Calculated properties

NiCo$_3$Mn$_4$ (P4/mmm)
functional: MEAM (force field)
lowest zone-centre optic mode frequency (negative when imaginary): 97.84 cm-1

Pt$_3$SnGe$_2$ (P6/mmm), fixed SnCo$_3$Ge$_2$ cell
functional: DFT-HSE06
lowest zone-centre optic mode frequency (negative when imaginary): -97.26 cm-1

ordered ZnS$_{0.5}$Se$_{0.5}$ (P$\bar{4}$m2), (001) biaxial strain, ε = +1.6%
functional: DFT-PBEsol
lowest zone-centre optic mode frequency (negative when imaginary): 62.57 cm-1
direction-averaged optical dielectric constant: 6.776
static refractive index n(0) averaged over directions: 2.603
n$_e$ − n$_o$: -0.034

CaCsP (P4/nmm), (001) biaxial strain, ε = +0.5%
functional: DFT-PBEsol
lowest zone-centre optic mode frequency (negative when imaginary): 48.46 cm-1
direction-averaged optical dielectric constant: 6.042
static refractive index n(0) averaged over directions: 2.458
n$_e$ − n$_o$: -0.019

TiAgScS$_4$ (Imma)
functional: PET-OMAD-S (machine-learned potential)
lowest zone-centre optic mode frequency (negative when imaginary): 75.05 cm-1

AlGa$_3$As$_2$Sb$_2$ (P3m1)
functional: DFT-r2SCAN
lowest zone-centre optic mode frequency (negative when imaginary): 40.25 cm-1
orientation-averaged phonon thermal conductivity at room temperature: 21.46 W/mK
in-plane (⊥ c) lattice thermal conductivity at room temperature: 24.99 W/mK
c-axis κ$_{lat}$ at room temperature: 14.40 W/mK
mean phonon thermal conductivity κ$_{ph}$ at room temperature, excluding phonon-isotope scattering: 21.85 W/mK

SnAlMn (Pnma), (001) biaxial strain, ε = -0.8%
functional: DFT-PBEsol
lowest zone-centre optic mode frequency (negative when imaginary): 95.89 cm-1

PbAl$_2$Co$_2$Si (Imma)
functional: DFT-r2SCAN
lowest zone-centre optic mode frequency (negative when imaginary): 71.17 cm-1